DFT results

- a-InGaZnO4 (low density, 5.24 g/cc), O atom (bonded to 2 In and 1 Ga; 2.55 Å from the defect) at an O vacancy holding one H (charge +1; as H on metal; the missing O was bonded to 1 In and 2 Zn; nearest metals Zn at 1.8 Å, In at 2.2 Å, Zn at 2.9 Å, Ga at 3.1 Å and Ga at 3.2 Å): r2SCAN (remark: not checked against measurements; a learned potential made the glass; without the cell's charged background, about 0.2 eV higher per unit of positive charge; with the core hole its sign may differ) initial-state O 1s binding-energy shift (relative to its element's mean in the defect-free film) 0.24 eV, initial-state O 1s binding-energy shift (relative to the same atom without the defect) 0.36 eV